crystal	space group	system	functional	binding energy of the complex (Al_Hf× + Y_Hf× ⇌ (Al_Hf-Y_Hf)×, energy cost of separating the pair) [eV]	binding energy of the complex (Al_Hf′ + Y_Hf′ ⇌ (Al_Hf-Y_Hf)′′, energy cost of separating the pair) [eV]
HfO₂	Pca2₁	Y atom occupying a Hf lattice site paired with an Al atom occupying a Hf lattice site	DFT-r2SCAN	0.84	-0.01